Computed values

1. CoGe2 [Pnnm]: r2SCAN unscreened Drude plasma energy 4.68 eV, lowest of the three principal unscreened plasma energies 3.60 eV, lowest plasmon frequency 18.05 eV, fraction of incident sunlight absorbed by an opaque specimen 48 %, visible transmittance T_vis at a film thickness of 10 nm 20 %, width of the hyperbolic frequency range 0.00 eV
2. ZnRh3Mg2 [Cmmm]: r2SCAN unscreened Drude plasma energy 6.55 eV, lowest of the three principal unscreened plasma energies 6.27 eV, lowest plasmon frequency 15.57 eV, plasmonic quality factor −ε_1/ε_2 at 633 nm 0.41, fraction of incident sunlight absorbed by an opaque specimen 32 %, visible transmittance T_vis at a film thickness of 10 nm 36 %